First-principles data

the reaction Rh(CH2CHCHCH2)(Cp)* + H* → Rh(CH2CHCHCH2)* + CpH* on Rh(100) was studied in rev-vdW-DF2 (remark: the saddle is only one stage's, and another may be higher; DFT didn't follow the whole path), where its Rh-C distance in the transition state (breaking bond) equals 2.05 Å, its C-H distance in the transition state (forming bond) equals 1.48 Å, its magnitude of the transition state's imaginary frequency (rigid slab) equals 920 cm-1, its net Bader charge on the adsorbate in the transition state equals -0.18 e and its zero-point correction to the forward barrier equals 0.07 eV.